Simulation summary

crystal; symmetry; case; functional; result
TiAl2NbCo8; R3m; -; PBE+rVV10L; "density of states within about 0.4 eV of the Fermi level 1.262 states/eV per atom; spin polarisation near the Fermi level -34.48 %; largest spin moment on one atom 1.029 μB"
orthorhombic ordered NiSi0.25Ge0.75; Pmn21; under uniaxial strain of -1.5% in the [001] direction; SCAN; density of states within about 0.4 eV of the Fermi level 0.282 states/eV per atom